{"compound": "Tl2LiInCl6", "space_group": "P-3m1, #164", "system": "[0001] axis strained uniaxially by +2%", "method": "DFT-PBE", "energy relative to the unstrained cell [meV/atom]": 0.654, "uniaxial stress, positive in tension [GPa]": 0.479}